First-principles data

Within harmonic transition-state theory on optB88-vdW//rev-vdW-DF2, HCHO(ads) → HCO(ads) + H(ads) on Ru(0001) at a PF3 precoverage of 2.9 nm⁻² (simulation cell of 1.02 nm² in the surface plane) (remark: the same calculation in rev-vdW-DF2 missed its lab check on clean surfaces' barriers; any barrier to entering the layer is left out) is found to have a log10 of the reaction probability per collision from the gas (300 °C, if the layer doesn't block it) of 0.0.
Within harmonic transition-state theory on rev-vdW-DF2, the reaction HCHO* → HCO* + H* on Rh(111) precovered with 6.0 Cl per nm² (1.01 nm² cell) (remark: this method missed its lab check on clean surfaces' barriers; any barrier to entering the layer is left out) is found to have a log10 of the reaction probability per collision from the gas (300 °C, if the layer doesn't block it) of -0.2.
the reaction Mo(CH2CHCH2)4* → Mo(CH2CHCH2)3* + CH2CHCH2* on Mo(110) precovered with 9.1 NH per nm² (1.75 nm² cell) was studied in harmonic transition-state theory on rev-vdW-DF2 (remark: this method missed its lab check on clean surfaces' barriers; the layer has a lower arrangement that the search missed; any barrier to entering the layer is left out; may be too fast, as any rise to the separated fragments isn't counted), where its log10 of the reaction probability per collision from the gas (300 °C, if the layer doesn't block it) equals 0.0.
Within harmonic transition-state theory on rev-vdW-DF2, HCOOH* → HCOO* + H*, Ir(111), 2.5 Me-amd nm⁻² precoverage (1.61 nm² cell, Me-amd: N,N'-dimethylacetamidinate) (remark: this method missed its lab check on clean surfaces' barriers; the barrier may be too high, as the path starts above the reactants' lowest state; any barrier to entering the layer is left out) is found to have a log10 of the reaction probability per collision from the gas (300 °C, if the layer doesn't block it) of 0.0.